DFT results

| Crystal | System | Functional | Remark | Segregation energy from the sixth atomic layer to the top atomic layer (negative if favourable) [eV] | Segregation energy from the sixth atomic layer to the second atomic layer (negative if favourable) [eV] | Segregation energy from the sixth atomic layer to the third atomic layer (negative if favourable) [eV] | Segregation energy from the sixth atomic layer to the fourth atomic layer (negative if favourable) [eV] |
|---|---|---|---|---|---|---|---|
| clean (110)-oriented GaP surface | neutral Ge atom on Ga's site, slab model with a 1.25 nm² lateral cell | HSE06-D3(BJ)//r2SCAN+rVV10 | r2SCAN+rVV10 missed its lab check; its electronic state is in doubt | -1.12 | -0.50 | -0.37 | -0.24 |
| clean (110)-oriented GaSb surface | neutral P atom on Sb's site, slab model with a 1.58 nm² lateral cell | rev-vdW-DF2//r2SCAN+rVV10 | r2SCAN+rVV10 missed its lab check | 0.23 | -0.05 | 0.07 | -0.01 |
| clean (110)-oriented GaAs surface | neutral S atom on As's site, slab model with a 1.35 nm² lateral cell | RPBE//r2SCAN+rVV10 | r2SCAN+rVV10 missed its lab check; may include the trapping of the dopant's carrier | -0.78 | -0.43 | -0.21 | -0.22 |